formula, space group, system, method, remark, result
B1 magnesium oxide, -, "barium atom occupying a magnesium lattice site (Ba_Mg), chemical potentials referenced to the elemental phases", rev-vdW-DF2 with HSE06 band edges, not converged with the cell's size; not checked against measurements, formation energy (EF = Eg/2) 5.70 eV; q minimizing the formation energy E_f(q) at EF = Eg/2 above the VBM 0.00 e
2H-tungsten disulfide, #194, "interstitial hydrogen atom (H_i), chemical potentials referenced to the elemental phases", r2SCAN+rVV10 with HSE06 band edges, not checked against measurements, formation energy (EF = Eg/2) 1.65 eV; q minimizing the formation energy E_f(q) at EF = Eg/2 above the VBM 1 e
calcium fluoride, #225, "indium atom occupying a calcium lattice site (In_Ca), chemical potentials referenced to the elemental phases", rev-vdW-DF2 with HSE06 band edges, not checked against measurements, formation energy (EF = Eg/2) 5.12 eV; q minimizing the formation energy E_f(q) at EF = Eg/2 above the VBM 1 e
tetragonal lead titanate, #99, "hafnium atom occupying a lead lattice site (Hf_Pb), chemical potentials referenced to the elemental phases", r2SCAN with HSE06 band edges, not checked against measurements, formation energy (EF = Eg/2) -5.45 eV; q minimizing the formation energy E_f(q) at EF = Eg/2 above the VBM 2 e
zinc-blende GeSi, -, "zinc atom occupying a germanium lattice site (Zn_Ge), chemical potentials referenced to the elemental phases", r2SCAN with HSE06 band edges, not checked against measurements, formation energy (EF = Eg/2) 1.51 eV; q minimizing the formation energy E_f(q) at EF = Eg/2 above the VBM -2 e
h-BN, P63/mmc, "Ni on B's site, with the pure elements as reservoirs", r2SCAN+rVV10 with HSE06 band edges, not converged with the cell's size; not checked against measurements, formation energy (EF = Eg/2) 6.83 eV; q minimizing the formation energy E_f(q) at EF = Eg/2 above the VBM -1 e
cuprous oxide, #224, "antimony atom occupying a copper lattice site (Sb_Cu), chemical potentials referenced to the elemental phases", r2SCAN with HSE06 band edges, not converged with the cell's size; not checked against measurements, formation energy (EF = Eg/2) 1.21 eV; q minimizing the formation energy E_f(q) at EF = Eg/2 above the VBM 1 e
rutile MgF2, P42/mnm, "Fe on Mg's site, with the pure elements as reservoirs", rev-vdW-DF2 with HSE06 band edges, not checked against measurements, formation energy (EF = Eg/2) 5.17 eV; q minimizing the formation energy E_f(q) at EF = Eg/2 above the VBM 0.00 e
4H-SiC, P63mc, "interstitial O, with the pure elements as reservoirs", r2SCAN with HSE06 band edges, a lower state may be missing; not checked against measurements, formation energy (EF = Eg/2) 1.21 eV; q minimizing the formation energy E_f(q) at EF = Eg/2 above the VBM 0.00 e
trigonal lithium niobate, -, "sodium atom occupying a niobium lattice site (Na_Nb), at the chemical-potential limit giving the lowest formation energy, Δμ(Na) = -2.69 eV, Δμ(Nb) = -7.72 eV (elemental references)", r2SCAN with HSE06 band edges, not checked against measurements, formation energy (EF = Eg/2) 3.61 eV
rhombohedral Bi2Te3, R-3m, "interstitial Cu, with the pure elements as reservoirs", r2SCAN+rVV10 with HSE06 band edges, a lower state may be missing; not checked against measurements, formation energy (EF = Eg/2) 0.46 eV; q minimizing the formation energy E_f(q) at EF = Eg/2 above the VBM 1 e
polar orthorhombic zirconia, -, "sodium atom occupying a zirconium lattice site (Na_Zr), chemical potentials referenced to the elemental phases", r2SCAN with HSE06 band edges, not checked against measurements, formation energy (EF = Eg/2) 7.13 eV; q minimizing the formation energy E_f(q) at EF = Eg/2 above the VBM -3 e
HfZrO4, Cmmm, "Ge on Zr's site, with the pure elements as reservoirs", r2SCAN with HSE06 band edges, not checked against measurements, formation energy (EF = Eg/2) 6.48 eV; q minimizing the formation energy E_f(q) at EF = Eg/2 above the VBM 0.00 e
Ge4Se3S, #2, "aluminum atom occupying a germanium lattice site (Al_Ge), ordered alloy, Wyckoff position 2i, coordination 1 S + 2 Se, d_avg = 2.53 Å, Δμ = 0 relative to the pure elements", rev-vdW-DF2 with HSE06 band edges, not checked against measurements, formation energy (EF = Eg/2) -0.22 eV; q minimizing the formation energy E_f(q) at EF = Eg/2 above the VBM -1 e
GeSi3, #115, "aluminum atom occupying a germanium lattice site (Al_Ge), ordered structure, atoms exchanged with the bulk elements", r2SCAN with HSE06 band edges, not checked against measurements, formation energy (EF = Eg/2) 0.73 eV; q minimizing the formation energy E_f(q) at EF = Eg/2 above the VBM -1 e
bixbyite In2O3, Ia-3, "Mn on In's site, on the 24d site with 6 O neighbours at a mean 2.19 Å, with the pure elements as reservoirs", rev-vdW-DF2 with HSE06 band edges, a lower state may be missing; not checked against measurements, formation energy (EF = Eg/2) -1.17 eV; q minimizing the formation energy E_f(q) at EF = Eg/2 above the VBM 1 e